At the GGA-PBEsol level, cubic MgNbIrZn [F-43m, cubic] shows a polycrystalline shear modulus in the Voigt-Reuss-Hill approximation of 60.07 GPa, a Young's modulus (Voigt–Reuss–Hill average) of 161.1 GPa, a c11 of 205.4 GPa, a c12 of 150.8 GPa, a c44 of 101.1 GPa and a Poisson's ratio νH in the Hill approximation of 0.341. At the HSE level, TiVTa2O8 [Imm2] shows a polycrystalline shear modulus in the Voigt-Reuss-Hill approximation of 99.08 GPa, a Young's modulus (Voigt–Reuss–Hill average) of 254.5 GPa, a maximum zone-centre vibrational frequency of the computational cell of 852.1 cm-1, a maximum atom-resolved spin moment of 2.276 μ_B, a mixing enthalpy with respect to I41md TiTaO4 and I41md VTaO4 of 28.84 meV per atom and a Poisson's ratio νH in the Hill approximation of 0.284. According to GGA-PBEsol, monoclinic Sc2AlN3 [C2/m, monoclinic] has a polycrystalline shear modulus in the Voigt-Reuss-Hill approximation of 163.3 GPa, a Young's modulus (Voigt–Reuss–Hill average) of 392.5 GPa, a Poisson's ratio νH in the Hill approximation of 0.201, a polycrystalline longitudinal elastic wave velocity vl of 10.10 km s⁻¹ and a shear sound speed (polycrystalline) of 6.176 km s⁻¹. According to Stillinger-Weber (force field), trigonal Zn6SSe2Te3 [P3m1, trigonal] has a polycrystalline shear modulus in the Voigt-Reuss-Hill approximation of 33.63 GPa, a Young's modulus (Voigt–Reuss–Hill average) of 88.90 GPa, a c11 of 146.1 GPa, a c12 of 71.23 GPa, a c13 of 51.63 GPa and a c33 of 117.3 GPa. According to PET-OMat-S (machine-learned potential), tetragonal Ir2CoNi [I-4m2, tetragonal] has a polycrystalline shear modulus in the Voigt-Reuss-Hill approximation of 127.0 GPa, a Young's modulus (Voigt–Reuss–Hill average) of 323.6 GPa, a c11 of 342.9 GPa, a c12 of 191.3 GPa, a c13 of 174.9 GPa and a c33 of 384.8 GPa. According to GGA-PBEsol, rhombohedral ZnY2GeO6 [R-3, rhombohedral] has a polycrystalline shear modulus in the Voigt-Reuss-Hill approximation of 47.99 GPa, a Young's modulus (Voigt–Reuss–Hill average) of 129.4 GPa, a c11 of 272.3 GPa, a c12 of 154.3 GPa and a c13 of 65.87 GPa. According to PET-OMat-S (machine-learned potential), tetragonal ordered Hf0.5Zr1.5Pt [P4mm, tetragonal] has a polycrystalline shear modulus in the Voigt-Reuss-Hill approximation of 50.19 GPa, a Young's modulus (Voigt–Reuss–Hill average) of 134.5 GPa, a c11 of 218.8 GPa, a c12 of 121.7 GPa, a c13 of 112.4 GPa and a c33 of 154.0 GPa. According to r²SCAN, orthorhombic V2Al3Zn3 [C222, orthorhombic] (remark: doubtful) has a polycrystalline shear modulus in the Voigt-Reuss-Hill approximation of 72.68 GPa, a Young's modulus (Voigt–Reuss–Hill average) of 180.8 GPa, a maximum zone-centre vibrational frequency of the computational cell of 356.5 cm-1, a Poisson's ratio νH in the Hill approximation of 0.244, a polycrystalline longitudinal elastic wave velocity vl of 6.273 km s⁻¹ and a shear sound speed (polycrystalline) of 3.650 km s⁻¹.